Computed values

formula & space group & case & method & remark & result \\
\hline
PbSiCSn & R3m & +1.5% shear strain between [1-100] and [0001] & r2SCAN+rVV10 & - & average nearest-neighbor distance 2.229 Å; minimum first-shell distance around C 1.904 Å; distance from carbon to the furthest atom in its first coordination sphere 1.905 Å \\
MoSeTe & P3m1 & +1.5% biaxial strain in the (0001) plane, other dimensions held & PBE+D3(BJ) & - & average nearest-neighbor distance 2.622 Å; minimum first-shell distance around Mo 2.553 Å; distance from molybdenum to the furthest atom in its first coordination sphere 2.716 Å \\
BaNi4PbSi2 & P-6m2 & on the lattice of CaNi4PbSi2 & DFT-PBEsol & - & average nearest-neighbor distance 2.438 Å; mean distance d$_{avg}$ of the 14 nearest atoms from the Ba site 3.225 Å \\
kesterite Cu2ZnSnSe4 & I-4 & +2% uniaxial strain along [110], other dimensions held & DFT-PBEsol & - & average nearest-neighbor distance 2.436 Å; minimum first-shell distance around Sn 2.600 Å; distance from tin to the furthest atom in its first coordination sphere 2.611 Å \\
FeCoPd$_{2}$ & F-43m & on the lattice of FeCoNi2 & DFT-PBE & - & average nearest-neighbor distance 2.443 Å; mean distance d$_{avg}$ of the 8 nearest atoms from the Pd site 2.443 Å \\
ordered Hf$_{0.5}$Zr$_{0.5}$Si$_{0.5}$Ge$_{0.5}$ & Pmm2 & on the lattice of HfTiSiGe & DFT-PBE & - & average nearest-neighbor distance 2.673 Å; mean distance d$_{avg}$ of the 12 nearest atoms from the Zr site 2.925 Å \\
CrMoN$_{2}$ & Cm & +2.4% biaxial strain in the (100) plane & DFT-PBEsol & doubtful: the cells may differ in a second way, such as a distortion that only some of them made, so their differences needn't come from the stated change & average nearest-neighbor distance 2.034 Å; minimum first-shell distance around Mo 2.079 Å; distance from molybdenum to the furthest atom in its first coordination sphere 2.204 Å \\
ordered MoSe$_{1.5}$Te$_{0.5}$ & Pmm2 & -2.25% biaxial strain in the (010) plane, other dimensions held & PBE+D3(BJ) & - & average nearest-neighbor distance 2.545 Å; minimum first-shell distance around Se 2.512 Å; distance from selenium to the furthest atom in its first coordination sphere 2.526 Å \\